Calculations on PbSi3Ge4 (#160) (under biaxial strain of -0.75% in the (0001) plane) with PET-MAD-S 1.6 (machine-learned potential) yield an E(ε) − E(0) of 1.142 meV/atom and an average in-plane stress (σxx + σyy)/2 (tensile > 0) of -1.035 GPa.
With SevenNet-l3i5+D3(BJ) (machine-learned potential), we obtain for CaMg5P4 (#164) (under biaxial strain of +1.6% in the (0001) plane) an E(ε) − E(0) of 4.185 meV/atom and an average in-plane stress (σxx + σyy)/2 (tensile > 0) of 2.061 GPa.
Calculations on Na2PdH6 (#225) (+2% [001] uniaxial strain) with optB88-vdW yield an E(ε) − E(0) of 0.030 meV/atom and a uniaxial tensile stress (negative in compression) of 0.732 GPa.
Calculations on hexagonal Pd2Ge (+5.4% shear deformation between [0001] and [11-20]) with SevenNet-l3i5 (machine-learned potential) yield an E(ε) − E(0) of 6.553 meV/atom and a shearing stress of 2.506 GPa.
Calculations on Ba3MoO6 (C2/m) (+0.75% biaxial strain in the (001) plane) with SevenNet-l3i5 (machine-learned potential) yield an E(ε) − E(0) of 0.616 meV/atom and an average in-plane stress (σxx + σyy)/2 (tensile > 0) of 0.740 GPa.
With PET-OMAD-S (machine-learned potential), we obtain for copper indium telluride (CuInTe2) (#122) (-1% [100] uniaxial strain) an E(ε) − E(0) of 0.275 meV/atom and a uniaxial tensile stress (negative in compression) of -0.291 GPa.
With SCAN+rVV10, we obtain for silver aluminum sulfide (AgAlS2) (#156) (under biaxial strain of +1% in the (10-10) plane) an E(ε) − E(0) of 1.808 meV/atom and an average in-plane stress (σxx + σyy)/2 (tensile > 0) of 1.686 GPa.
Calculations on lutetium titanate (Lu2Ti2O7) (#12) (-3% [001] uniaxial strain) with PET-OMat-S (machine-learned potential) yield an E(ε) − E(0) of 5.038 meV/atom and a uniaxial tensile stress (negative in compression) of -3.630 GPa.
Calculations on wurtzite zinc telluride (#186) (+3.38% shear deformation between [1-100] and [11-20]) with r²SCAN yield an E(ε) − E(0) of 2.510 meV/atom and a shearing stress of 0.834 GPa.
With PBEsol+D3, we obtain for Cu2SiS3 (#44) (under biaxial strain of -0.75% in the (010) plane) an E(ε) − E(0) of 1.022 meV/atom and an average in-plane stress (σxx + σyy)/2 (tensile > 0) of -1.290 GPa.
Calculations on MgLaCu2 (#225) (under biaxial strain of +3.6% in the (111) plane) with PBEsol (remark: doubtful) yield an E(ε) − E(0) of 10.66 meV/atom.
Calculations on Ga3PSb2 (#156) (+4.5% shear deformation between [0001] and [11-20]) with HSE06 yield an E(ε) − E(0) of 5.742 meV/atom and a shearing stress of 1.572 GPa.
Calculations on hexagonal beryllium nitride (under biaxial strain of +1.2% in the (0001) plane) with TM yield an E(ε) − E(0) of 3.328 meV/atom and an average in-plane stress (σxx + σyy)/2 (tensile > 0) of 6.682 GPa.
With r²SCAN, we obtain for Sr3CaO4 (Pm-3m) (-1% uniaxial strain along [001]) an E(ε) − E(0) of 0.994 meV/atom and a uniaxial tensile stress (negative in compression) of -1.852 GPa.
With PBEsol, we obtain for YLuO3 (#62) ((001) in-plane biaxial strain of +4.5%, no out-of-plane cell relaxation) an E(ε) − E(0) of 56.42 meV/atom and an average in-plane stress (σxx + σyy)/2 (tensile > 0) of 13.60 GPa.
Calculations on Al4P3Sb (#38) (uniaxially strained by -3.6% along [100], zero transverse strain) with GFN1-xTB (tight binding) yield an E(ε) − E(0) of 12.21 meV/atom and a uniaxial tensile stress (negative in compression) of -5.111 GPa.
Calculations on Cs2PtF4Cl2 (#139) (+1% [001] uniaxial strain) with r²SCAN yield an E(ε) − E(0) of 0.119 meV/atom and a uniaxial tensile stress (negative in compression) of 0.166 GPa.
With r2SCAN-L, we obtain for SnSi3 (Cm) (+3% biaxial strain in the (001) plane) an E(ε) − E(0) of 17.89 meV/atom and an average in-plane stress (σxx + σyy)/2 (tensile > 0) of 4.180 GPa.
Calculations on stannite Cu2HgGeS4 (#121) (under biaxial strain of -1% in the (110) plane) with GAM yield an E(ε) − E(0) of 1.661 meV/atom and an average in-plane stress (σxx + σyy)/2 (tensile > 0) of -1.105 GPa.
Calculations on CdI2-type hafnium disulfide (-4.5% [11-20] uniaxial strain) with rev-vdW-DF2 yield an E(ε) − E(0) of 21.39 meV/atom and a uniaxial tensile stress (negative in compression) of -7.056 GPa.
With r2SCAN+D3(BJ), we obtain for In4TeSe2S (Cm) (-1.5% biaxial strain in the (100) plane) an E(ε) − E(0) of 3.595 meV/atom and an average in-plane stress (σxx + σyy)/2 (tensile > 0) of -1.289 GPa.
With MS2, we obtain for Ga2BP3 (#156) ((0001) in-plane biaxial strain of -2.25%, no out-of-plane cell relaxation) an E(ε) − E(0) of 14.39 meV/atom and an average in-plane stress (σxx + σyy)/2 (tensile > 0) of -6.020 GPa.
With r²SCAN, we obtain for zinc-blende CdTe (F-43m) (+2% biaxial strain in the (110) plane) an E(ε) − E(0) of 5.779 meV/atom and an average in-plane stress (σxx + σyy)/2 (tensile > 0) of 1.304 GPa.
Calculations on MgAgAs-type TiPtGe (-1% [001] uniaxial strain) with SOGGA11 yield an E(ε) − E(0) of 0.869 meV/atom and a uniaxial tensile stress (negative in compression) of -1.423 GPa.